Calculated properties

compound & space group & method & average volume per atom [A^3/atom] \\
\hline
CaPd6Sn & P63/mmc & r2SCAN & 16.4 \\
PaIr3B2 & P6/mmm, hexagonal & r2SCAN & 13.6 \\
Ba5Ge3H & I4/mcm, tetragonal & r2SCAN+rVV10 & 32.8 \\
NdCoAl4 & Pmma, orthorhombic & r2SCAN & 17.5 \\